Simulation summary

r2SCAN+rVV10 predicts that the InSe(0001) (P6_3/mmc)/SrSiO3(11-1) (C2/c) interface has an ideal work of separation (W_sep) of 0.259 J m⁻², a minimum interfacial distance of 2.23 Å and an interfacial dipole of 0.273 eV.